Calculated properties

DFT (LDA) gives FeSi-type ruthenium monosilicide a ΔE relative to the CsCl-type structure of 11.62 meV atom⁻¹.